## amorphous TiO₂ with 4.1 OH per 100 Å² of surface, reaction O-H* + MoOF4 → O-MoOF3* + HF, 1.46 nm² of surface per supercell
rev-vdW-DF2//r2SCAN+rVV10 results
remark: not checked against measurements; one patch of a glass that a learned potential made
ΔE_rxn (separated reactants → adsorbed products): -0.72 eV
reaction energy including product desorption, relative to the separated reactants: -0.29 eV
reaction energy between isolated reactants and isolated products, surface annealed: -0.32 eV
gaseous product desorption energy: 0.42 eV

## Ir in Fm-3m, under a constant hydrostatic tension of 2 GPa, in tension along [111], other stresses relaxed, stress and strain counted from the hydrostatic state
DFT-r2SCAN results
enthalpy change ΔH at a tensile strain of 1%: 2.9 meV per atom
enthalpy change ΔH at a tensile strain of 2.5%: 17.0 meV per atom
enthalpy change ΔH at a tensile strain of 5%: 63.4 meV per atom

## Fe-doped polar orthorhombic HfO₂ (Pca2₁) with Fe on 6.25% of cation sites and charge-compensating vacancies on 1.56% of O sites, fully relaxed, one Hf₃₀Fe₂O₆₃ special quasirandom structure (SQS), single-domain, x_1 along the long axis and x_3 along P, with P referenced to fluorite
DFT-r2SCAN results
remark: not checked against measurements
piezoelectric charge constant d33: -2.0 pm/V
piezoelectric charge constant d31: -6.5 pm/V
piezoelectric charge constant d32: -2.1 pm/V
piezoelectric charge constant d15: -5.2 pm/V
piezoelectric charge constant d24: 6.4 pm/V
d33,f (clamped film, along c): -4.07 pm/V

## Au single atom on freestanding 1H-MoS₂ (monolayer) with a 21.8° tilt grain boundary of 5-7 dislocation cores and Mo-Mo bonds
r2SCAN+rVV10 results
remark: this method missed its lab check
binding energy at the most stable site, relative to the free atom (positive = bound): 2.56 eV
energy at the top of the pass-through barrier, relative to the atom far from the sheet: -0.50 eV
adsorption energy at the most stable site relative to bulk Au, negative if more stable than the bulk: 1.26 eV
saddle-point energy for Au permeation through the sheet, relative to bulk Au: 3.31 eV
energy relative to an adatom on the pristine sheet at its deepest site: -1.51 eV
E_TS for penetration vs. adatom on the pristine sheet: 0.54 eV

## gaseous MgH(OiPr)⁻, doublet, anion of: hydrido(isopropoxo)magnesium
ωB97X-D3(BJ) results
centre-to-ligand Mg–H distance: 1.777 Å
Mg–O distance: 1.870 Å
H–Mg–O interatomic angle: 121 deg

## NiSi (nickel monosilicide) in Pnma, isolated 0.77 nm thick (100) slab, slab of 12 atomic layers cleaved to leave Si 0.87 Å above the underlying Ni plane on each face
PBEsol on rescaled r2SCAN geometries results
remark: this method missed its lab check on elements' work functions
work function Φ: 4.87 eV

## CH₃N* -> CH₂N* + H* on IrSi(011) with Si termination, in the b < a < c setting
r2SCAN+rVV10//rev-vdW-DF2 results
remark: the same calculation in rev-vdW-DF2 missed its lab check
barrier height from the adsorbed reactant to the transition state: 0.34 eV

## TiNi₂Cu in Pmmn, (101) top surface, current along [010], single crystal, fully diffuse surfaces, setting with a < b
r2SCAN + a Boltzmann size-effect model results
remark: not checked against measurements; its bulk resistivity comes from a calculation that missed its lab check
ρ(295 K) of a square wire, w = h = 5 nm: 34.9 μΩ·cm
ρ(295 K) of a square wire, w = h = 10 nm: 23.5 μΩ·cm
ρ(295 K) of a square wire, w = h = 20 nm: 17.7 μΩ·cm

## amorphous HfO₂ with 6.7 OH per 100 Å² of surface, reaction GaMe3 → GaMe2* + Me* (GaMe3 = trimethylgallium), 1.19 nm² of surface per supercell
r2SCAN+rVV10 results
remark: one patch of a glass that a learned potential made
r(Ga–O) for the bond formed, product structure: 2.03 Å
r(C–Hf) for the bond formed, product structure: 2.33 Å

## Se-substituted GaN (P63mc, N-site dopant fraction 2.78%, dopant concentration 1.2×10²¹ cm⁻³), neutral dopants on a regular lattice, r2SCAN cell of the dopant-free crystal, SOC off
TASK on r2SCAN geometries results
remark: not checked against measurements
E_F − E_CBM of the pure host at equal electron concentration with a homogeneous compensating background charge: 1.334 eV

## partially Cl-substituted Si(100)-(2×1):H (one H per dimer atom, 1.7 H nm⁻² exchanged for Cl), removal of one surface atom as SiCl2(g), periodic surface cell, 1.18 nm² in area
RPBE//r2SCAN+rVV10 results
remark: not checked against measurements; an upper bound
energy cost of removal at the easiest site found, with any ligands abstracted from the surface: 4.38 eV

## a-HfO₂-coated a-InGaZnO₄, added F atom (bonded to 1 Zn at 2.00 Å, 1 Ga at 2.13 Å and 1 Hf at 2.30 Å; 0.8 Å into the amorphous InGaZnO4 from the interface) at an O vacancy with added F (charge +1; 0.8 Å into the amorphous InGaZnO4 from the interface) in a stack
PBEsol ΔSCF on HSE06 geometries results
remark: atoms' shifts narrowly missed their lab check; one small model of the interface; includes a wider rearrangement of the stack; atoms move off their sites
E_B(F 1s) with respect to the VBM of a-InGaZnO₄, calibrated with a single experimental peak: 683.40 eV